crystal, symmetry, case, functional, remark, surface energy [J/m²]
Rh5Sn, "Cmmm, orthorhombic", "(010) surface, film thickness 11.6 Å", DFT-r2SCAN, -, 2.61
FeAlGe, "P4/nmm, tetragonal", "(001) surface, film thickness 16.4 Å", DFT-PBEsol, -, 1.53
VRh3, "P6_3/mmc, hexagonal", "(0001) surface, film thickness 12.8 Å", HSE12, doubtful: it includes the strain energy of another functional's geometry, 2.62
Li2PtF6, "P4_2/mnm, tetragonal", "(100) surface, film thickness 9.3 Å", PET-MAD-S 1.6 (machine-learned potential), -, 1.33
rock-salt NpS, -, "(110) surface, film thickness 9.6 Å", PET-OMat-S (machine-learned potential), -, 1.18
HfSnO4, P2/c, "(010) surface, 11.5 Å film", HISS, doubtful: it includes the strain energy of another functional's geometry, 1.68
WAs, I41md, "(110) surface, 5.9 Å film", DFT-PBEsol, -, 1.50
TlHfS2F, "P2_1/m, monoclinic", "(010) surface, film thickness 5.5 Å", HSE12, doubtful: it includes the strain energy of another functional's geometry, 0.56
CaP4, P21/c, "(010) surface, 7.7 Å film", BLYP, doubtful: it includes the strain energy of another functional's geometry, 0.63
Be6NiZn, R-3m, "(11-20) surface, 7.3 Å film", PET-OMat-S (machine-learned potential), -, 1.50
Ba3LaS4, "P2/c, monoclinic", "(010) surface, film thickness 8.7 Å", DFT-r2SCAN, -, 0.70
Ge3Si2C, P3m1, "(11-20) surface, 5.6 Å film", DFT-r2SCAN, doubtful: it includes the strain energy of another functional's geometry, 0.87